First-principles data

formula  space group  functional  remark  magnetic moment [μB/atom]  measured
PtGaO4  I41md  r2SCAN meta-GGA  -  0.17  -
Tm2YbS4  Pnma  r2SCAN meta-GGA  4f moments left out; the magnetic order is undecided  0.01  -
Bi2IrVTe6  P-1  r2SCAN+rVV10  the magnetic order is undecided  0.20  -
orthorhombic TiLaO3  Pnma, No. 62  r2SCANh  -  0.00  TiLaO3 (phase not stated): saturation moment per atom = 0.0014 μB (4.2 K, weak ferromagnet)
GaHf5As3  P6_3/mcm, No. 193  r2SCAN meta-GGA  -  0.00  -
ordered Cd0.2Zn0.8O  I-4, No. 82  r2SCAN meta-GGA  -  0.00  -
MnMo2B2  P4/mbm, No. 127  r2SCAN+rVV10  -  0.00  -
Ga2O3  Immm, No. 71  r2SCAN meta-GGA  -  0.00  -
Be2PtFe  I4/mmm, No. 139  r2SCAN meta-GGA  -  0.00  -
Bi2Ge2O7  Fd-3m, No. 227  SCAN  -  0.00  -
Sc2SnGe  C2/m  r2SCAN meta-GGA  -  0.00  -
Ac2Si3O9  I23, No. 197  r2SCAN meta-GGA  -  0.00  -
CrSi2O5  C2/m, No. 12  r2SCAN+U+rVV10  -  0.00  -
Au2CuGeP2  Pc, No. 7  r2SCAN+rVV10  -  0.00  -
HfTaCo2  Fm-3m  r2SCAN meta-GGA  -  0.73  -
KLi2O3H3  P2_1/m, No. 11  r2SCAN+rVV10  -  0.00  -
VSnYS5  C2/m, No. 12  r2SCAN+rVV10  the magnetic order is undecided  0.25  -
In5TlS8  C2/m, No. 12  r2SCAN meta-GGA  -  0.00  -
LaKSi  Pmmn, No. 59  r2SCAN meta-GGA  -  0.00  -
seifertite (SiO2)  Pbcn, No. 60  r2SCAN meta-GGA  -  0.00  -
Ru2Nd4O9  P-4, No. 81  r2SCAN meta-GGA  4f moments left out  0.00  -
Dy2PdGeO6  C2/c  r2SCAN meta-GGA  4f moments left out  0.00  -
MgSc2SiN4  P21/m  r2SCAN meta-GGA  -  0.00  -
MnPoO3  R-3, No. 148  r2SCAN+U  -  0.00  -